First-principles data

formula, space group, system, functional, remark, three-axis average of the transverse orbital MR at a field-mean free path product of 100 T nm [%], three-axis average of the transverse orbital MR at a field-mean free path product of 1000 T nm [%], "longitudinal orbital MR (three-axis average, field × mean free path = 100 T nm) [%]", "longitudinal orbital MR (three-axis average, field × mean free path = 1000 T nm) [%]"
SrAl2Ge2, P-3m1, r2SCAN-optimized geometry, HSE06 + Boltzmann transport with a constant mean free path, "not checked against measurements; its Fermi surface is small, so slight doping could change this greatly; it has a gap, or nearly one, in some functional, so may be no metal; it may really have a gap in this method", 8.3, 330, 2.5, 22